SiO<sub>2</sub>(101) surface in the α-cristobalite phase with a silanol number of 4.9 OH/nm² (single silanols), etch step (*NH)SiF(CH3)2 + HF(g) + H2O(g) → *NH2 + H2O(g) + SiF2(CH3)2(g) (HF breaking the last Si-N back bond, with H2O as the proton's relay), in-plane cell area of 1.63 nm²
functional: transition-state theory on HSE06-D3(BJ)//r2SCAN+rVV10 with a ωB97M-V cluster correction
remark: r2SCAN+rVV10 missed its lab check on barriers; a higher saddle may lie on the way
log10 k (k in s⁻¹, reaction from the adsorbed state, 25 °C): -0.3
log10 k (k in s⁻¹, reaction from the adsorbed state, 250 °C): 5.1
log10 k (k in s⁻¹, reaction from the adsorbed state, 600 °C): 7.9